ZrMgY₂O₆ in P2₁/c / GGA-PBE (remark: doubtful) / direction-averaged hole mass m_h (harmonic mean) 1.301 m₀
Cd4SeTe3 in Cm, +2.4% biaxial strain in the (100) plane / mBJ / direction-averaged hole mass m_h (harmonic mean) 0.352 m₀